Within MACE-MPA-0 (machine-learned potential), the (100) face of lithium chloride (LiCl) [#136] (13.1 Å slab) is found to have a surface energy γ of 0.2 J/m2.

Within hybrid DFT (HSE06), the Mg<sub>4</sub>YPt<sub>2</sub> (001) surface [#136] (11.1 Å slab) (remark: doubtful: it includes the strain energy of another functional's geometry) is found to have a surface energy γ of 1.1 J/m2.

Within hybrid DFT (HSE06), the Ti<sub>2</sub>As (001) surface [#62] (16.3 Å slab) (remark: doubtful: it includes the strain energy of another functional's geometry) is found to have a surface energy γ of 1.9 J/m2.

Within hybrid DFT (HSE06), the (110) surface of Zr2NbAu [P4/mmm] (4.8 Å film) (remark: doubtful: it includes the strain energy of another functional's geometry) is found to have a surface energy γ of 1.7 J/m2.